r2SCAN+rVV10 run on hydrogenated amorphous silicon carbide (SiC:H) with 42% H (modelled as Si40C44H60), reaction Si-Si + H2S → Si-SH + H-Si of one molecule with one Si-Si bond, at one 2.4 Å bond picked for a low transition state, with the attacked Si bonded to 3 C and 1 Si, and the leaving Si to 3 C and 1 Si at angles of 96°, 101° and 118° to the bond, with the molecule beside it, before it reacts (remark: the glass is a bond-switching model) finished: distance from the attacked Si to the leaving Si = 2.40 Å, distance from the attacked Si to the molecule's S = 4.41 Å, distance from the molecule's S to the transferred H = 1.35 Å, distance from the leaving Si to the transferred H = 4.58 Å
r2SCAN+rVV10 run on Si44O66 model of amorphous SiOₓ with x = 1.5, reaction Si-Si + HCl → Si-Cl + H-Si of one molecule with one Si-Si bond, IS with molecule adjacent, typical 2.31 Å Si–Si bond with attacked Si (1 O, 3 Si) and leaving Si (3 O, 1 Si, angles to the bond 105°, 111°, 116°) (remark: the glass is a bond-switching model) finished: distance from the attacked Si to the leaving Si = 2.30 Å, distance from the attacked Si to the molecule's Cl = 4.03 Å, distance from the molecule's Cl to the transferred H = 1.31 Å, distance from the leaving Si to the transferred H = 4.28 Å